DFT results

## AuPtCd2Pb2 (F222)
PBE+rVV10L results
calculated energy gap: 0.00 eV